Crystal & Symmetry & Case & Theory & Remark & Result & experimental value \\
\hline
Ti$_3$Cu$_2$O & P4$_1$32 & - & DFT (r2SCAN) & the magnetic order is undecided & magnetic moment per atom 0.00 μ_B/atom & - \\
Zr2O3Se & P21 & - & hybrid DFT (HSE06) & - & calculated band gap 3.63 eV & - \\
LaI$_2$Br & Cmcm & - & r2SCAN+rVV10 & - & density 4.23 g/cc; energy relative to the most stable decomposition products 50 meV per atom; cohesive energy 4.05 eV per atom & - \\
Be4ThN4 & P42/mmc & - & DFT (r2SCAN) & - & density 6.22 g/cc; energy relative to the most stable decomposition products 50 meV per atom; cohesive energy 5.79 eV per atom & - \\
KNa$_{11}$Rh$_6$F$_{36}$ & P321 & - & hybrid DFT (HSE06) & - & calculated band gap 2.35 eV & - \\
BaAgTeF & P4/nmm & - & r2SCAN+rVV10 & - & formation energy per atom -2.21 eV per atom & - \\
Cs$_4$Fe$_5$Ge$_7$O$_{24}$ & P-1 & (100)-oriented surface, on: anion, u: Fe 0 & r2SCAN+U with 0 eV on Fe & - & H adsorption energy at an anion site -2.04 eV & - \\
Ba$_{16}$TiOsW$_6$O$_{40}$ & P1 & - & hybrid DFT (HSE06) & - & magnetic moment per atom 0.00 μ_B/atom & - \\
KBa2BiI2 & R-3m & - & r2SCAN+rVV10 & - & magnetic moment per atom 0.00 μ_B/atom & - \\
Bi$_7$Se$_{11}$ & R-3m & - & r2SCAN+rVV10 & - & cell volume per atom 29.1 Å^3/atom & - \\
Cs$_2$Ba$_4$NiZn$_4$Si$_{29}$ & I-4 & - & DFT (r2SCAN) & - & formation energy per atom -0.19 eV per atom & - \\
Nd$_2$Cu(SO$_4$)$_2$(TeO$_3$)$_2$ & P-1 & - & r2SCAN+U & - & formation energy per atom -2.07 eV per atom & - \\
Ti3SnO8 & P2 & - & r2SCAN+rVV10 & - & magnetic moment per atom 0.00 μ_B/atom & - \\
HfSn$_2$O$_6$ & P4$_2$/mnm & - & evGW0 from r2SCAN & - & minimum vertical QP gap in eigenvalue-only self-consistent GW with fixed W (evGW0) 4.88 eV & - \\
RbSc$_2$Hf$_2$N$_5$ & R-3m & - & DFT (r2SCAN) & - & density 7.59 g/cc; energy relative to the most stable decomposition products 1 meV per atom; cohesive energy 6.35 eV per atom & - \\
Ti2Ir & I4/mmm & - & DFT (r2SCAN) & - & cell volume per atom 15.2 Å^3/atom & - \\
ZrCl4 & P21212 & - & hybrid DFT (HSE06) & - & calculated band gap 3.82 eV & - \\
Zn2PtO4 & Imma & - & hybrid DFT (HSE06) & - & calculated band gap 2.40 eV & - \\
TiPt$_6$Sn & P4/mmm & - & DFT (r2SCAN) & - & formation energy per atom -0.66 eV per atom & - \\
Ti$_2$ReBe & P4/mmm & (102)-oriented surface & DFT (r2SCAN) & - & surface energy 2.64 J m-2 & - \\
Cu3AsTe3Se & R3m & (0001) surface & RPBE & on the Te3Se side of (0001), next to Cu and Te & dissociative chemisorption energy of O$_2$ with fragments on neighbouring sites at the RPBE level -0.76 eV & - \\
2H-copper indium oxide & - & - & r2SCAN, with faces that a learned potential relaxed and DFT didn't & - & nanoparticle formation energy ΔE$_f$ at a size of 5 nm, using slab models relaxed only with a machine-learned interatomic potential -1.194 eV per atom & - \\
CaCd$_{11}$Zn$_{11}$BeO$_{24}$ & P1 & - & B3LYP & - & cell volume per atom 14.1 Å^3/atom & - \\
K$_3$Bi$_2$(PO$_4$)$_3$ & C2/c & - & derived from HSE06, and from the study of self-trapping (r2SCAN, with the carrier's self-interaction removed), with any spin-orbit correction & - & calculated energy gap, corrected for any spin-orbit coupling, minus the depth of the self-trapped electron state below the CBM 1.62 eV & - \\
Mo$_6$ZnP & Pm-3 & (201)-oriented surface & DFT (r2SCAN) & - & surface energy 2.63 J m-2 & - \\
Li$_2$MgZnAs$_2$ & I-42d & - & DFT (r2SCAN) & - & B$_0$ 55 GPa & - \\
Ni$_3$SnN & Pm-3m & (310)-oriented surface, ISPIN = 1 & DFT (r2SCAN) & - & work function 4.56 eV & - \\
Ni2BiTe & P-6m2 & - & DFT (r2SCAN) & - & cell volume per atom 18.7 Å^3/atom & - \\
TCP & R-3 & - & DFT (r2SCAN) & - & magnetic moment per atom 0.00 μ_B/atom & - \\
β-tantalum metal & P4$_2$/mnm & (221)-oriented surface & DFT (r2SCAN) & - & surface energy 2.85 J m-2 & Ta (Im-3m): mean surface energy 2.5 J/m² (at the melting point) \\
Ga2Al3Sb5 & Imm2 & - & DD-r2SCANH with spin-orbit coupling & - & smallest vertical gap relative to the band gap E$_g$, both from DD-r2SCANH 0.21 eV & - \\
Ti$_5$Ta$_2$Re$_3$Ni$_2$Cu$_6$ & P4/mmm & - & DFT (r2SCAN) & the magnetic order is undecided & magnetic moment per atom 0.03 μ_B/atom & - \\